[r2SCAN+rVV10] TlTeH (P-1), (100)-plane biaxial strain: +1.6%: atomic volume = 30.3 Å³/atom
[GGA-PBEsol] MoNiAl2 (P4mm): ab-plane ρ × λ = 10.08 10⁻¹⁶ Ω m², product of resistivity and electron mean free path along the c direction = 18.39 10⁻¹⁶ Ω m²